Computed values

Crystal  Symmetry  System  Functional  Migration barrier Em for 3D percolation [eV]
CaZrGeO5  P-1  Ca migration by the vacancy mechanism, charge: 2, path: the easiest that leads in all three directions  r2SCAN on a learned potential's paths  2.94